DFT results

r2SCANh, of the electrons alone, at long wavelengths predicts that CaTi2O5 in Pbam has a birefringence Δn of 0.240 and a refractive index (RI) of 2.140.

r²SCAN gives dicobalt arsenide in Amm2 a modulus of elasticity in shear of 71 GPa and a Young's modulus of elasticity of 187 GPa.

r²SCAN predicts that Be4Sb2SiTe3 in I-4m2 (temperature: 300) has a lattice thermal conductivity along the most conductive direction at 300 K (BTE, r2SCAN) of 60.72 W/mK, an isotopically pure average lattice thermal conductivity at 300 K (r2SCAN, BTE) of 74.20 W/mK, a fractional four-phonon contribution to the inverse lifetime of heat-carrying phonons at 300 K from Boltzmann transport theory at the r2SCAN level of 11.1 %, a Λ at κ_cum/κL = 0.5 (r2SCAN phonon BTE, 300 K) of 150.6 nm, an aa component of the lattice thermal conductivity tensor at 300 K (BTE with r2SCAN force constants) of 60.72 W/mK and a phonon thermal conductivity along b at 300 K from r²SCAN Boltzmann transport calculations of 60.72 W/mK.

r²SCAN gives CsCuPTeSe2 in P21/c a modulus of elasticity in shear of 9 GPa and a Young's modulus of elasticity of 22 GPa.

r²SCAN gives the (331) facet of Li2PtSi in F-43m a surface energy of 0.92 J/m2.

r²SCAN predicts that RbCu3O2 in P-3m1 has a bulk modulus of 21 GPa.

G0W0 with spin-orbit coupling predicts that Cs3Al3Ti4SiO16 in P-42m has a theoretical electronic band gap of 7.15 eV.

r2SCAN+rVV10, for the best-conducting or the mean polarisation predicts that K6InP2 in I4/mcm (remark: above a zero of ε1 at 1.14 eV that is too damped to count) has an energy ħω_pl of the lowest plasma resonance (highest-conductivity or mean polarisation) of 6.35 eV.

r2SCAN+rVV10 gives Ga15P5Se11 in Cm a signed distance to the hull of all other phases (positive above) of 30 meV/atom.

r2SCAN+rVV10 predicts that ScSbS3 in Pnma has a total magnetic moment per atom of 0.00 Bohr magnetons per atom.

r²SCAN gives Ti4B2S3 in P-6m2 a bulk modulus of 177 GPa.

r2SCAN+U predicts that K2Mn2VO4(AsO4) in R3 has a volumetric mass density of 3.29 g/cc and a signed distance to the hull of all other phases (positive above) of -18 meV/atom.

r²SCAN gives MnFeCo2 in Fm-3m a bulk modulus of 200 GPa.

r2SCAN+rVV10 gives KIn3Se3 in Pnnm a heat of formation of -0.82 eV per atom.

r²SCAN gives BaSrV2O6 in P4/mmm a modulus of elasticity in shear of 109 GPa and a Young's modulus of elasticity of 275 GPa.

r²SCAN predicts that La6Al6Sn36Sb11 in P-3m1 has a modulus of elasticity in shear of 26 GPa and a Young's modulus of elasticity of 65 GPa.

G0W0@r2SCAN gives YPt in Cmcm a G0W0 electron lifetime at 2 eV of 6.3 fs, a G0W0 electron inelastic mean free path at 2 eV of 2.2 nm, a G0W0 electron inelastic mean free path at 5 eV of 0.6 nm, a quasihole lifetime at 2 eV from one-shot GW of 9.3 fs and a G0W0 hole inelastic mean free path at 2 eV of 1.9 nm.

r²SCAN predicts that the (110) facet of Y2MnO5 in C2/m has a surface energy of 1.40 J/m2.

r²SCAN gives Li4MgGa2 in R-3m an atomic volume of 17.1 Å³ per atom.

DD-RSH-CAM with spin-orbit coupling gives Cd2GeTe2Se in R3m an offset of the lowest direct gap above the band gap calculated with DD-RSH-CAM of 0.38 eV.

r²SCAN gives SiAsTe3 in R3m a total magnetic moment per atom of 0.00 Bohr magnetons per atom.

perturbation theory (r2SCAN) gives PbSnGe2Te4 in R3m (temperature: 600, bands: hse06, carriers: electrons, doping: 19) a high-frequency dielectric constant used as input to AMSET of 34.8.

r2SCAN+rVV10 predicts that Ba2CuGa3 in P-6m2 has a volumetric mass density of 5.54 g/cc, a signed distance to the hull of all other phases (positive above) of 59 meV/atom, an E_coh of 3.35 eV per atom and an electronic density of states at the Fermi level N(EF) of 0.51 per eV per atom.

Boltzmann transport at a constant relaxation time (r2SCAN's bands fitted to HSE06's, with spin-orbit coupling) predicts that GaSi2As in R3m has a p-type conductivity mass at 300 K and a doping level of 10²⁰ cm⁻³ of 0.91 m_e, a constant-relaxation-time thermoelectric power for 10²⁰ holes/cm³ at 300 K of 83 μV K⁻¹, a best-to-worst-axis S²σ ratio at 300 K, at the electron concentration that maximises the best-axis S²σ of 391.7, a thermoelectric power factor (PF) anisotropy ratio, best/worst axis, with hole doping optimised for the best axis (T = 300 K) of 2.7, an n-type Nv*K* at 300 K and a carrier density of 10²⁰ cm⁻³ of 6.1 and a complexity factor (p-type, 10²⁰ carriers/cm³, 300 K) of 0.6.